Ba2PtH4 in P-6m2 by HSE06 with spin-orbit coupling -> overall single-axis fraction of the VBM spin texture (HSE06) 99 %, valence-band-edge valley splitting calculated with HSE06 0.000 meV